First-principles data

At the WC level, an atomically thin sheet of CrSBr (+2.4% uniaxial strain in its plane, at right angles to a shortest lattice vector, other dimensions held) shows an electron affinity χ of 5.6 eV.